Calculated properties

Calculations on the reaction O-H* + SiH2I2 → O-SiH2I* + HI at a full inhibitor layer of (dimethylamino)trimethylsilane (bound by SiMe3(NMe2) + H* → SiC3H9* + C2H7N; 0.7 per nm²) on methylated amorphous SiO2 with 2.8 Si-CH3/nm² and 1.4 OH/nm² (model of SiOCH) (1.45 nm² supercell) with r²SCAN+rVV10 (remark: one patch of a glass that a learned potential made; the slab may have a lower form) yield a reacting H–I bond distance at the saddle point of 2.32 angstrom, a reacting Si–O bond distance at the saddle point of 1.85 angstrom, a reacting O–H bond distance at the saddle point of 1.00 angstrom and a reacting Si–I bond distance at the saddle point of 2.84 angstrom.
With r²SCAN+rVV10, we obtain for cation-codoped polar orthorhombic ZrO2 containing Y (6.25% of cation sites) and Ta (6.25% of cation sites) ((001) film, 0% biaxial strain, Zr28Y2Ta2O64 SQS cell, homogeneous polarization switching via the tetragonal phase) (remark: not checked against measurements; probably an upper bound) a polarisation switching barrier of 39.6 meV per formula unit.